## Si(110), with one H on each top Si atom, etch step (*Si)(*SiH)2SiH + HF(g) + H2O(g) → (*Si)(*SiH)SiHF + *SiH2 + H2O(g) (HF breaking the Si-Si chain bond, with H2O as the proton's relay), 1.25 nm² cell
HSE06-D3(BJ)//r²SCAN+rVV10 with a CCSD(T) cluster correction results
remark: not checked against measurements
total adsorption energy of the two co-adsorbed reactants (negative for exothermic adsorption): -0.57 eV
ΣE(isolated products) − ΣE(isolated reactants): -0.19 eV
energy of the adsorbed products relative to the separated reactants: -0.36 eV
desorption energy of the gas-phase product: 0.17 eV